formation of IrH2(OH)(CO)3 from IrH(CO)3 and H2O by gas-phase oxidative addition | PBE0-D3(BJ)//ωB97X-D3(BJ) (remark: the same calculation in ωB97M-V missed its lab check on activation energies) | 298 K activation enthalpy for the singlet channel measured from the separated-reactant asymptote 134.4 kJ/mol
gas-phase reaction Al(CH3CH(CH3)O)(CH3)2 + Si(OH)2(OSiH3)2 → Al(OSi(OH)(OSiH3)2)(CH3CH(CH3)O)(CH3) + CH4, second reactant: a molecular model of a geminal silanol; surface modeled: silica | ωB97M-V//ωB97X-D3(BJ) (remark: not checked against measurements) | 298 K activation enthalpy for the singlet channel measured from the separated-reactant asymptote -43.7 kJ/mol
the gas-phase reaction Ni(dmap)2 + H2 → NiH(dmap) + Hdmap, dmap: 1-dimethylamino-2-propoxo | PBE0-D3(BJ) (remark: not checked against measurements; the saddle lies below the separated products; a ground state's spin is unsure; the products need a change of spin; oxidative addition wasn't searched) | enthalpy of activation at 298 K (one step, relative to separated reactants) 107.4 kJ/mol | entropy change from separated reactants to the transition state of one step (298 K, 1 bar) -110 J/(mol K)
gas-phase reaction SiH3N(C(CH3)(NCH(CH3)2))(CH(CH3)2) → CH3CH(CH3)NC(CH3)NC(CH3)CH3 + SiH4 | r2SCAN+rVV10//PBE0-D3(BJ) (remark: the same calculation in ωB97M-V missed its lab check on main-group barriers) | enthalpy barrier at 298 K for one step 204.1 kJ/mol
gas-phase reaction BCl2(NEt2) → BCl2(NHEt) + C2H4 | ωB97M(2)//PBE0-D3(BJ) (remark: not checked against measurements) | one-step enthalpic barrier at 298 K 347.6 kJ/mol
gas-phase reaction Hf(N(CH3)2)4 + cyclo[NHSiH2NHSiH2] → Hf(cyclo[NSiH2NHSiH2])(N(CH3)2)3 + HN(CH3)2, second reactant: a molecular model of a silazane ring of two Si; surface modeled: silicon nitride | PW6B95-D3(BJ)//ωB97X-D3(BJ) (remark: not checked against measurements; a structure keeps a stray imaginary mode) | 298 K activation enthalpy for the singlet channel measured from the separated-reactant asymptote -7.4 kJ/mol
gas-phase reaction Zr(NHtBu)4 → Zr(NH2)(NHtBu)3 + Me2C=CH2 | PBE0-D3(BJ) (remark: not checked against measurements) | one-step enthalpic barrier at 298 K 267.1 kJ/mol | entropy change from reactants to transition state at 298 K and 1 bar, one step 1 J/(mol K)
gas-phase reaction Mo(OtBu)4 → Mo(OH)(OtBu)3 + Me2C=CH2 | PBE0-D3(BJ)//ωB97M-V (remark: not checked against measurements; the functionals disagree widely; a ground state's spin is unsure; the products need a change of spin) | one-step enthalpic barrier at 298 K 209.6 kJ/mol
gas-phase reaction HfI4 + Si(NH2)(OSiH3)3 → Hf(NH2)I3 + SiI(OSiH3)3, second reactant: a molecular model of an amino group on oxide; surface modeled: silicon oxynitride | PW6B95-D3(BJ)//ωB97X-D3(BJ) (remark: not checked against measurements; the saddle lies below the separated products; another of the model's groups binds in the highest saddle, which may lie too low) | 298 K activation enthalpy for the singlet channel measured from the separated-reactant asymptote 1.1 kJ/mol
gas-phase reaction Al(N(CH3)2)2Cp → Al(CH3NCH2)Cp + HN(CH3)2 | RPBE//PBE0-D3(BJ) (remark: the same calculation in ωB97M-V missed its lab check on main-group barriers) | enthalpy barrier at 298 K for one step 186.8 kJ/mol
abstraction reaction BCl3 + SiCl3 → BCl2 + SiCl4 in the gas phase | CCSD(T)//ωB97X-D3(BJ) (remark: the same calculation in ωB97M-V missed its lab check on activation energies) | enthalpy of activation at 298 K (doublet pathway, from separated reactants) 62.8 kJ/mol
gas-phase reaction ZnMe(NHEt) → ZnHMe + HN=CHMe | r2SCAN-D4//PBE0-D3(BJ) (remark: not checked against measurements) | one-step enthalpic barrier at 298 K 151.3 kJ/mol
gas-phase reaction Hf(CH3O)3Cp + Si(OH)2(OSiH3)2 → Hf(OSi(OH)(OSiH3)2)(CH3O)3 + CpH, second reactant: a molecular model of a geminal silanol; surface modeled: silica | PBE0-D3(BJ)//ωB97X-D3(BJ) (remark: not checked against measurements) | 298 K activation enthalpy for the singlet channel measured from the separated-reactant asymptote 10.8 kJ/mol
gas-phase reaction Al(CH3CH(CH3)O)(CH3)2 → Al(CH3)3 + CH3CHO | RPBE//PBE0-D3(BJ) (remark: the same calculation in ωB97M-V missed its lab check on main-group barriers) | enthalpy barrier at 298 K for one step 141.3 kJ/mol
gas-phase reaction Co(acac)3 + H2O → Co(OH)(acac)2 + Hacac, acac: acetylacetonato | r2SCAN-D4//ωB97M-V (remark: not checked against measurements; the saddle lies below the separated products; the products need a change of spin; the barrier from the reactants' complex may be much higher) | enthalpy of activation at 298 K (one step, relative to separated reactants) 109.1 kJ/mol
reaction of WOCl4 with H2O2 to form WO(OOH)Cl3 and HCl in the gas phase | CCSD(T)//ωB97X-D3(BJ) (remark: the same calculation in ωB97M-V missed its lab check on activation energies; its basis overbinds saddles with such heavy atoms, so the barrier is probably too low) | 298 K activation enthalpy for the singlet channel measured from the separated-reactant asymptote 17.7 kJ/mol
gas-phase reaction BiEt3 → BiHEt2 + C2H4 | PBE0-D3(BJ) (remark: not checked against measurements) | one-step enthalpic barrier at 298 K 215.3 kJ/mol | entropy change from reactants to transition state at 298 K and 1 bar, one step 5 J/(mol K)
the gas-phase addition MoO2I2 + HCl → MoO(OH)ClI2 | r2SCAN-D4//ωB97X-D3(BJ) (remark: not checked against measurements; part of the path wasn't followed, so the barrier may be higher) | 298 K activation enthalpy for the singlet channel measured from the separated-reactant asymptote 39.7 kJ/mol
gas-phase oxidative addition WCp2 + H2 → WH2Cp2 | PW6B95-D3(BJ)//ωB97X-D3(BJ) (remark: the same calculation in ωB97M-V missed its lab check on activation energies; spin-contaminated; strong spin-orbit coupling is left out) | 298 K activation enthalpy for the singlet channel measured from the separated-reactant asymptote 34.2 kJ/mol
gas-phase reaction CH3NCHC(CH2)OH → CH2CCHNCH2 + H2O | PBE0-D3(BJ) (remark: the same calculation in ωB97M-V missed its lab check on main-group barriers) | enthalpy barrier at 298 K for one step 334.2 kJ/mol | Eyring activation entropy at 298 K and 1 bar (single step) -3 J/(mol K)
the gas-phase reaction Zr(NMe2)3(O2CH) → ZrH(NMe2)3 + CO2 | CCSD(T)//PBE0-D3(BJ) (remark: not checked against measurements; the saddle lies below the separated products) | one-step enthalpic barrier at 298 K 185.2 kJ/mol
the gas-phase reaction Ru(tmm)(CO)2 + Si(OH)(NH2)3 → RuH(OSi(NH2)3)(tmm)(CO)2, second reactant: a molecular model of a silanol on nitride; surface modeled: silicon nitride; tmm: trimethylenemethane | PW6B95-D3(BJ)//ωB97X-D3(BJ) (remark: not checked against measurements) | enthalpic barrier at 298 K from infinitely separated reactants along the triplet reaction path 208.7 kJ/mol
gas-phase reaction HfCp2(OtBu)2 → HfCp2(OH)(OtBu) + Me2C=CH2 | r2SCAN-D4//PBE0-D3(BJ) (remark: not checked against measurements) | one-step enthalpic barrier at 298 K 225.7 kJ/mol
reaction of Si(CH3)4 with HCOOH to form Si(CH3)3(OCHO) and CH4 in the gas phase | PW6B95-D3(BJ)//ωB97X-D3(BJ) (remark: the same calculation in ωB97M-V missed its lab check on activation energies) | 298 K activation enthalpy for the singlet channel measured from the separated-reactant asymptote 164.4 kJ/mol